Calculated properties

An O atom (bonded to 3 Ga; 2.47 Å from the defect) at an O vacancy (charge 0; the missing O was bonded to 1 In, 1 Ga and 1 Zn; nearest metals Ga at 1.5 Å, Zn at 1.7 Å, In at 2.1 Å, Ga at 2.8 Å and Ga at 3.3 Å) in low-density a-InGaZnO₄ model with ρ = 5.53 g·cm⁻³ was studied in r²SCAN (remark: not checked against measurements; a learned potential made the glass; with the core hole its sign may differ), where its initial-state O 1s binding energy relative to the average for oxygen in the defect-free film equals 0.86 eV and its O 1s BE shift (initial state only, same atom, defective minus pristine) equals -0.01 eV.